Computed values

1. Cu4HfZrSe6 (Pm): HSE06+D3(BJ) (remark: doubtful: it includes the strain energy of another functional's geometry) ΔE_mix vs. P21/m Cu2HfSe3 and P21/m Cu2ZrSe3 0.147 meV/atom